Crystal; Space group; Functional; M_tot (noncollinear) [μB per formula unit]
Mn2GaGe; I4mm; r2SCAN, by a search for non-collinear orders; 0.00